DFT results

Compound; Case; Functional; Remark; Result
gas-phase reaction Se(OtBu)2 → Se(OH)(OtBu) + Me2C=CH2; -; PBE0-D3(BJ); not checked against measurements; "ΔH_rxn at 298 K 76.2 kJ/mol; reaction entropy ΔSr (298 K, 1 bar) 196 J/(mol K)"
gas-phase reaction Ru(dmbd)(CO)2 + Si(NH2)4 → RuH(NHSi(NH2)3)(dmbd)(CO)2; "second reactant: a molecular model of an amino group; surface modeled: silicon nitride; dmbd: 2,3-dimethylbutadiene"; PBE0-D3(BJ)//ωB97X-D3(BJ); "not checked against measurements; the pair has a much lower bound form, so the molecule may stay on the site instead; the new group bends back onto the metal, which a surface may not allow; the path may end in a higher isomer of the product"; ΔrH(298 K) 13.1 kJ/mol